Simulation summary

Formula  Space group  Case  Theory  Computed band gap [eV]
C<sub>4</sub>H<sub>5</sub>NO<sub>3</sub>  P2<sub>1</sub>2<sub>1</sub>2<sub>1</sub>, orthorhombic  at p = 4 GPa  HSE06+D3  5.65
B19 TiAu  Pmma  +1.5% uniaxial strain along [010], other dimensions held  PBEsol+DMFT  0.00
NbCo2Pb  Fm-3m  -  r2SCAN  0.00
Ba<sub>2</sub>RuFeO<sub>6</sub>  Fm-3m, cubic  -  WC  0.00
Ca<sub>2</sub>TaCo<sub>4</sub>Si<sub>3</sub>  P-4m2, tetragonal  -  HSE06  0.00
A15 Mo3Sn  Pm-3n  -  r²SCAN+SOC  0.00
Ge<sub>4</sub>Sn<sub>2</sub>S<sub>3</sub>Se<sub>3</sub>  Cm, monoclinic  -  LDA  0.00
Mg3Y2Co2  C2/m  -  PBEsol+SOC  0.00